Simulation summary

r2SCAN predicts that a dangling orbital on arsenic back-bonded to two Ga atoms close to where Al2O3 meets the As-terminated (001) face of GaAs (0.7 Å into the GaAs from interface 1, the upper As-terminated (001) face of GaAs against Al2O3, total charge +1, reaction: As-H → bare As + H in a nearby bond) (remark: one path at one site in one model; a route with other bond changes is lower; the bonds that change differ from those named; not checked against measurements) has a TS energy w.r.t. neutral passivated site + h⁺ at E_VBM(GaAs) of 1.8 eV.